Compound & Space group & System & Method & Remark & Result \\
\hline
hydroxylated β-Ga2O3(010), with 5.8 terminal OH and 5.8 bridging OH per nm² & - & band of the O-H stretch of hydrogen-bonded OH bonded to Ga (2 modes per cell), 1.4 nm² cell & r2SCAN+rVV10 & such values missed their lab check in r2SCAN+rVV10; noisy force constants & intensity-weighted harmonic frequency ΣI_iω_i/ΣI_i 3555 1/cm; harmonic wavenumber after deuteration (H → D) 2588 1/cm \\
gas-phase electron-impact dissociative ionization e + NbOF2 → NbF2⁺ + O + 2e & - & - & r2SCAN-D4//ωB97X-D3(BJ) & not checked against measurements & minimum energy thermochemically required for the reaction at 0 K 15.65 eV \\
α-cristobalite SiO2(101) with 4.9 single silanols per nm² & - & N atom (in C9H22N3, which has no bond to the surface; bonded to 3 C) of reacted N,N'-diisopropyl-N'',N''-dimethylguanidine (turned into C9H22N3 (with H from the slab, with no bond to the surface)), coverage 0.61 per nm² & PBEsol ΔSCF on r2SCAN+rVV10 geometries & not checked against measurements; other products may be lower & core-level N 1s binding-energy shift (relative to N bonded to 3 C in gaseous Hguan) 1.27 eV \\
HfZrO4 & Cmmm & Ga on Zr's site & HSE06 hybrid DFT & a further charge may be stable; not checked against measurements & maximum stable charge state 3 e; lowest value of q among the stable charge states -1 e \\
Al in place of Hf at the 180° domain wall on (010) in polar orthorhombic (Pca21) HfO2 & - & with the tetragonal pattern reversed and the polar layers in register, which is locally Pbca, charge -1, defect at (0, 0, 0) of the non-polar parent's cell, one defect per 53 Å² of wall, wall moving with oxygen staying in its cation tetrahedron & PBEsol on r2SCAN+rVV10 geometries & not checked against measurements & intrinsic domain-wall motion barrier (no defect) for the same wall area 1.937 eV \\
aqueous conversion of [Ce(H2O)9]⁴⁺ (tricapped trigonal prismatic, singlet) to [Ce(H2O)8]⁴⁺ (square antiprismatic, singlet) & - & reaction balanced with liquid water & PBE0-D3(BJ)/SMD//B3LYP-D4 with no outer waters & not checked against measurements & standard free energy change ΔG° at 25 °C -0.1 kJ mol⁻¹ \\
wurtzite ZnO & P63mc & Cu on Zn's site, charge 0, spin 1/2, about Cs symmetry, nucleus: Cu with 4 O at 1.89 to 2.01 Å, part of the defect and with the most spin & DD-PBE0 on HSE06 geometries & transition-metal guests' couplings missed their lab check; its structure isn't quite that of the measured centre; the orbital term is left out, and may be large & anisotropic part (A∥ − A_iso)/2 of the ⁶³Cu hyperfine interaction 301 MHz \\
the gas-phase dissociative electron attachment e⁻ + GeMe3(OH) → GeMe2(OH) + CH3⁻ & - & - & PBE0-D3(BJ)//ωB97X-D3(BJ) & not checked against measurements & minimum energy thermochemically required for the reaction at 0 K 3.38 eV \\